Calculated properties

formula; case; theory; remark; result
alpha-cristobalite SiO2 (101) surface bearing 4.9 F per square nanometre; ligand transfer F* + ZrCl4 → Cl* + ZrFCl3, which hands Cl to a top Si atom (originally bonded to 3 O and 1 F), in-plane supercell area: 1.63 nm2; HSE06-D3(BJ)//r2SCAN+rVV10; not checked against measurements; "E_ads before reaction (negative = bound) -0.52 eV; overall reaction energy, separated reactants to separated products 0.29 eV; ΔE_rxn (separated reactants → adsorbed products, before desorption) -0.26 eV; product desorption energy 0.55 eV"
Si(111) capped by a monolayer of Cl, one on each topmost Si; etch step (*Si)3SiCl + Br2(g) → (*Si)2SiBrCl + *SiBr (Br2 breaking the Si-Si back bond), in-plane supercell area: 1.15 nm2; rev-vdW-DF2//r2SCAN+rVV10; not checked against measurements; E_ads before reaction (negative = bound) -0.18 eV
β-Si3N4(0001) surface with 6.0 NH2/nm² and 6.0 NH/nm²; reaction N-H* + SiH3Me → N-SiH2Me* + H2 (first ligand exchange), computational cell spanning 1.50 nm^2; HSE06-D3(BJ)//r2SCAN+rVV10 with a CCSD(T) cluster correction; not checked against measurements; "adsorption energy E_ads of the reactant (negative = exothermic) -0.33 eV; overall reaction energy ΔE (isolated reactants → isolated products) -0.78 eV; energy of the adsorbed products relative to the separated reactants, prior to desorption -0.81 eV; desorption energy of the gas-phase product 0.03 eV"